Within r2SCAN, La2Ni2Ru (space group C2/c) is found to have an average volume of lanthanum atoms by Bader partitioning of 21.9 Å3, an average volume of nickel atoms by Bader partitioning of 16.5 Å3 and an average volume of ruthenium atoms by Bader partitioning of 22.5 Å3.